First-principles data

BaMgGeS4 (space group Fdd2); r2SCAN+rVV10; C11: 68.5 GPa; C12: 26.2 GPa; C13: 22.6 GPa; C22: 49.3 GPa; C23: 28.3 GPa; C33: 78.3 GPa
Ta5Ga3 (space group I4/mcm); r2SCAN; C11: 372 GPa; C12: 100 GPa; C13: 136 GPa; C33: 303 GPa; C44: 107 GPa; C66: 114 GPa